At the HSE06 on r2SCAN+rVV10 geometries level, o-HfO₂ (Pca2₁, polar) (in-plane lattice fixed to the polar phase's (101) plane at +3% biaxial strain, most stable orientation of this phase) (remark: not checked against measurements) shows a calculated band gap of 6.02 eV.
At the HSE06 on r2SCAN+rVV10 geometries level, tetragonal (P42/nmc) Hf0.5Zr0.5O2 with Al on 3.12% of the cation sites, Gd on 3.12% of the cation sites and compensating vacancies on 1.56% of the O sites (stress-free, one quasi-random Hf15Zr15AlGdO63 cell) (remark: not checked against measurements; 4f levels left out) shows a calculated band gap (counting any defect levels) of 5.75 eV.
According to HSE06 on r2SCAN+rVV10 geometries, layered hexagonal BeO alloyed with Mg (41.7% of the cation sublattice), flat layers imposed (fully relaxed Be₂₈Mg₂₀O₄₈ supercell, one special quasi-random structure) (remark: this method missed its lab check) has a calculated band gap (counting any defect levels) of 5.93 eV.
According to r2SCAN+rVV10, an AbbA BccB-stacked parallel GaSe bilayer (+2% equibiaxial strain, bottom-up stacking notation, uppercase anions) (remark: not checked against measurements) has a calculated band gap of 1.57 eV.
According to DFT-LDA, layered hexagonal ZnO alloyed with Mn (33.3% of the cation sublattice), flat layers imposed (fully relaxed Zn₃₂Mn₁₆O₄₈ supercell, one special quasi-random structure) (remark: the same calculation in HSE06 missed its lab check; a structure has almost no gap, so the k-mesh may be too coarse) has a calculated band gap (counting any defect levels) of 0.00 eV.
According to HSE06 on r2SCAN+rVV10 geometries, Sr- and W-codoped o-HfO₂ (Pca2₁), Sr at 6.25% and W at 6.25% of the cation sublattice (zero stress, single Hf₂₈Sr₂W₂O₆₄ SQS, lowest-energy unconstrained switching path found, 32 f.u. reversed) (remark: the saddle is unconfirmed) has a calculated band gap (at the transition state) of 4.09 eV.
According to DFT-LDA, monoclinic (P21/c) Hf0.5Zr0.5O2 with Na on 6.25% of the cation sites and compensating vacancies on 4.69% of the O sites (stress-free, one quasi-random Hf15Zr15Na2O61 cell) (remark: not checked against measurements) has a calculated band gap (counting any defect levels) of 3.60 eV.
According to HSE06 on r2SCAN+rVV10 geometries, Hf₀.₅Zr₀.₅O₂:Ti (Pca2₁, Ti on 12.5% of cation sites) ((111)-oriented film at -2% epitaxial strain, biaxial, one Hf₁₄Zr₁₄Ti₄O₆₄ special quasirandom structure, uniform switching in which polar layers become spacers and vice versa) has a calculated band gap (at the transition state) of 4.82 eV.
At the HSE06 on r2SCAN+rVV10 geometries level, polar orthorhombic (Pca21) HfO2 with Ce on 12.5% of the cation sites (clamped to the polar phase's (111) plane at -2% biaxial strain, in its own lowest orientation, one quasi-random Hf28Ce4O64 cell) (remark: not checked against measurements) shows a calculated band gap (counting any defect levels) of 4.00 eV.
At the HSE06 on r2SCAN+rVV10 geometries level, lanthanum-doped HfO₂ in the polar Pca2_1 phase, La on 12.5% of cation sites with compensating V_O on 3.12% of O sites (Hf₂₈La₄O₆₂ SQS supercell, one configuration, matched to the polar phase's (001) plane at -2% biaxial strain, own lowest-energy orientation) (remark: not checked against measurements) shows a calculated band gap (counting any defect levels) of 5.53 eV.
According to DFT-LDA, beryllium-doped ZrO₂ in the polar Pca2_1 phase, Be on 3.12% of cation sites with compensating V_O on 1.56% of O sites ((111) film, 0% epitaxial strain, one Zr₃₁BeO₆₃ SQS supercell) (remark: not checked against measurements) has a calculated band gap (counting any defect levels) of 3.63 eV.
At the DFT (PBEsol) level, a CuInP₂S₆-type monolayer of CuAlP₂Se₆ (P up, relaxed from a polar starting geometry) (remark: not checked against measurements; another form is lower than the polar one) shows a calculated band gap of 1.40 eV.
According to HSE06 on r2SCAN+rVV10 geometries, lanthanum-doped ZrO₂ in the polar Pca2_1 phase, La on 6.25% of cation sites with compensating V_O on 1.56% of O sites (Zr₃₀La₂O₆₃ SQS (one configuration), (111) film strained biaxially by -2%, collective polarization reversal, anions crossing the cation planes, Pbcm-mediated) has a calculated band gap (at the transition state) of 4.79 eV.
According to DFT (PBEsol), layered hexagonal (held flat) AlN with Mg on 4.17% of the cation sites and Ge on 4.17% of the cation sites (stress-free, one quasi-random Al44Mg2Ge2N48 cell) (remark: the same calculation in HSE06 missed its lab check) has a calculated band gap (counting any defect levels) of 2.67 eV.
According to r2SCAN+rVV10, La- and P-codoped o-Hf₀.₅Zr₀.₅O₂ (Pca2₁), La at 6.25% and P at 6.25% of the cation sublattice (fully relaxed Hf₁₄Zr₁₄La₂P₂O₆₄ supercell, one special quasi-random structure) (remark: not checked against measurements; the polar phase is strongly distorted; a more distorted form of the stress-free polar phase is lower) has a calculated band gap (counting any defect levels) of 4.18 eV.
At the DFT (PBEsol) level, Sc-doped antipolar orthorhombic Pbca HfO₂ with 12.5% Sc on the cation sites and 3.12% charge-compensating O vacancies on the O sites (Hf₂₈Sc₄O₆₂ SQS supercell, one configuration, matched to the polar phase's (001) plane at -2% biaxial strain, own lowest-energy orientation) (remark: not checked against measurements) shows a calculated band gap (counting any defect levels) of 3.74 eV.
According to DFT-LDA, anatase TiO₂:Pb,F (1 Pb replacing Ti, 2 F replacing O, 16-formula-unit cell) (stress-free P-4m2 cell, most stable atomic arrangement found) (remark: not checked against measurements) has a calculated band gap of 1.66 eV.
At the DFT (PBEsol) level, non-polar orthorhombic (Pbcn) HfO2 with N on 3.12% of the anion sites and compensating vacancies on 1.56% of the O sites (clamped to the polar phase's (111) plane at +2% biaxial strain, in its own lowest orientation, Hf32O61N2 cell) (remark: not checked against measurements) shows a calculated band gap (counting any defect levels) of 3.60 eV.
At the HSE06 on r2SCAN+rVV10 geometries level, Pb-doped CaTiO₃ perovskite (2 Pb replacing Ca per 8 f.u.) (one SQS supercell relaxed to zero stress, P42mc symmetry) (remark: not checked against measurements) shows a calculated band gap of 3.38 eV.
At the HSE06 on r2SCAN+rVV10 geometries level, cation-anion co-doped Hf₀.₅Zr₀.₅O₂ (Ta on 12.5% of metal sites, N on 6.25% of anion sites) in the antipolar orthorhombic Pbca phase (fully relaxed Hf₁₄Zr₁₄Ta₄O₆₀N₄ supercell, one special quasi-random structure) (remark: not checked against measurements) shows a calculated band gap (counting any defect levels) of 4.20 eV.
At the HSE06 on r2SCAN+rVV10 geometries level, La,Ce-codoped m-Hf₀.₅Zr₀.₅O₂ (P21/c), 6.25% La and 3.12% Ce per cation site, compensating V_O on 1.56% of O sites (fully relaxed Zr₁₅Hf₁₄La₂CeO₆₃ supercell, one special quasi-random structure) (remark: not checked against measurements) shows a calculated band gap (counting any defect levels) of 3.61 eV.
At the rev-vdW-DF2 with spin-orbit coupling level, a bilayer of WSiGeN4 (N-Ge-N-W-N-Si-N from the bottom) on MoSi2N4 in AbBcBbA BcCaCcB stacking (registry given bottom first, anions in caps, strained to a shared lattice constant a) (remark: not checked against measurements) shows a calculated band gap of 1.37 eV.
At the HSE06 on r2SCAN+rVV10 geometries level, calcium-doped Hf₀.₇₅Zr₀.₂₅O₂ in the polar Pca2_1 phase, Ca on 6.25% of cation sites with compensating V_O on 3.12% of O sites (0 GPa, one Hf₂₃Zr₇Ca₂O₆₂ quasirandom supercell, spatially uniform +P to −P switching, tetragonal pathway) (remark: the tetragonal structure is distorted) shows a calculated band gap (at the transition state) of 5.39 eV.
At the HSE06 on r2SCAN+rVV10 geometries level, tetragonal (P42/nmc) Hf0.5Zr0.5O2 with Tm on 18.8% of the cation sites and compensating vacancies on 4.69% of the O sites (stress-free, one quasi-random Hf13Zr13Tm6O61 cell) (remark: not checked against measurements; nearer to cubic than to tetragonal; 4f levels left out) shows a calculated band gap (counting any defect levels) of 5.57 eV.
At the optB86b-vdW level, a bilayer of GaSe-type Ga2SeTe (Se-Ga-Ga-Te from the bottom) on ZrSe2 in AbC AbbA stacking (sites lettered from the bottom, anions in capitals, strained to a common lattice) (remark: not checked against measurements; rough, as the gap is nearly or fully closed) shows a calculated band gap of 0.04 eV.
According to HSE06 on r2SCAN+rVV10 geometries, Ba- and Ta-codoped o-HfO₂ (Pca2₁), Ba at 3.12% and Ta at 6.25% of the cation sublattice (0 GPa, one Hf₂₉Ta₂BaO₆₄ quasirandom supercell, spatially uniform +P to −P switching, tetragonal pathway) has a calculated band gap (at the transition state) of 5.43 eV.
According to HSE06 on r2SCAN+rVV10 geometries, thulium-doped Hf₀.₅Zr₀.₅O₂ in the polar Pca2_1 phase, Tm on 6.25% of cation sites with compensating V_O on 1.56% of O sites (0 GPa, one Hf₁₅Zr₁₅Tm₂O₆₃ quasirandom supercell, spatially uniform +P to −P switching, tetragonal pathway) (remark: 4f levels left out) has a calculated band gap (at the transition state) of 5.34 eV.
According to r2SCAN+rVV10, Pbcn-HfO₂ containing 3.12 at.% Sc (cation basis) and 1.56 at.% H (anion basis) (fully relaxed Hf₃₁ScO₆₃H supercell, one special quasi-random structure) (remark: not checked against measurements) has a calculated band gap (counting any defect levels) of 5.28 eV.
At the HSE06 on r2SCAN+rVV10 geometries level, AlN (wurtzite), In content 12.5% and La content 12.5% of cation sites (fully relaxed Al₃₆In₆La₆N₄₈ supercell, one special quasi-random structure) (remark: this method missed its lab check) shows a calculated band gap (counting any defect levels) of 3.31 eV.
At the DFT (PBEsol) level, α-In₂Se₃-type GaInS₃ QL, atomic order S-Ga-S-In-S (bottom first) (relaxed from a polar seed structure with metal-anion tetrahedra below and octahedra above) (remark: not checked against measurements) shows a calculated band gap of 0.93 eV.
At the DFT-LDA level, anatase TiO₂ with 4 Ti replaced by P and 1 Ti vacancy per 12 f.u. (space group P1, fully optimized lattice, most stable atomic arrangement found) (remark: not checked against measurements; the anatase cell is partly reconstructed) shows a calculated band gap of 2.66 eV.
According to HSE06 on r2SCAN+rVV10 geometries, Al- and W-codoped o-ZrO₂ (Pca2₁), Al at 6.25% and W at 3.12% of the cation sublattice (zero stress, single Zr₂₉Al₂WO₆₄ SQS, lowest-energy unconstrained switching path found, 32 f.u. reversed) has a calculated band gap (at the transition state) of 4.15 eV.